DFT results

formula  space group  case  theory  remark  result
MgMnGe  P4/nmm  (100) surface, 7.7 Å film  r2SCAN+rVV10  doubtful: it includes the strain energy of another functional's geometry  surface energy 1.44 J/m2
Hf2Cr3Si  #194  zirconium atom occupying a hafnium lattice site, on 1 of 12 sublattice sites  r²SCAN  -  substitution energy 0.12 eV
AuCoS2  #13  lead atom occupying a gold lattice site, on 1 of 8 sublattice sites  SCAN+rVV10  doubtful: it includes the strain energy of another functional's geometry  substitution energy 0.35 eV
Co5Pd  P-3m1  (10-10) surface, 6.6 Å film  DFT-LDA  -  work function 4.81 eV